According to DFT-PBEsol, Si(ads) on the MnP-type IrSi(010) surface (Ir/Si termination) (bulk-truncated surface) (remark: the same calculation in r2SCAN missed its lab check on pure metals' adatoms; the perfect crystal would probably distort at 0 K; this ideal face wouldn't be stable in equilibrium; the crystal distorts easily, so it may depend on the cell; may not be converged with the cell's size) has an activation energy of diffusion, formation plus migration (along [100], stoichiometric crystal at 300 °C) of 1.54 eV and an activation energy of diffusion, formation plus migration (across [100], stoichiometric crystal at 300 °C) of 1.72 eV.